Calculated properties

With r2SCAN+rVV10, we obtain for Cl6 Li1 Na1 Sb1 [P-31c, trigonal] a formation enthalpy of -1.47 eV/atom.

Calculations on Cs3TlCe2S6 [C2/m] with r2SCAN+rVV10 yield a formation enthalpy of -1.67 eV/atom.

Calculations on BiAuO3 [Pbcm] with DFT-r2SCAN yield a formation enthalpy of -0.76 eV/atom.

Calculations on SrNiSn [C2/m] with DFT-r2SCAN yield a formation enthalpy of -0.48 eV/atom.

With r2SCAN+U, we obtain for Ba2 H1 O9 V3 [P21/m, monoclinic] a formation enthalpy of -2.73 eV/atom.

With r2SCAN+U+rVV10, we obtain for K2NiBr2Cl2 [Fmmm] a formation enthalpy of -1.45 eV/atom.

With DFT-r2SCAN, we obtain for Ca1 Co2 Ge1 N1 [Cmcm, orthorhombic] a formation enthalpy of -0.51 eV/atom.

With DFT-r2SCAN, we obtain for Al1 Pd1 Sc1 Zn1 [F-43m, cubic] a formation enthalpy of -0.69 eV/atom.

Calculations on Ni9 Si2 V1 [P4/mmm, tetragonal] with DFT-r2SCAN yield a formation enthalpy of -0.36 eV/atom.

With DFT-r2SCAN, we obtain for Au3 Pd2 Zn4 [C2/m, monoclinic] a formation enthalpy of -0.37 eV/atom.

Calculations on Dy1 Fe1 Ge2 [P21/m, monoclinic] with DFT-r2SCAN yield a formation enthalpy of -0.48 eV/atom.

Calculations on Br6 Cs1 Na1 Pu1 [P-31c, trigonal] with r2SCAN+rVV10 yield a formation enthalpy of -1.74 eV/atom.

Calculations on H1 Pd1 Rb1 [Cmcm, orthorhombic] with DFT-r2SCAN yield a formation enthalpy of -0.26 eV/atom.

Calculations on Sc5 Sn1 [Cmmm, orthorhombic] with DFT-r2SCAN yield a formation enthalpy of -0.30 eV/atom.

With DFT-r2SCAN, we obtain for Co5 Sc2 Zn5 [Pmmm, orthorhombic] a formation enthalpy of -0.13 eV/atom.

With r2SCAN+rVV10, we obtain for O1 Se2 Sn1 Y1 [P4/nmm, tetragonal] a formation enthalpy of -1.93 eV/atom.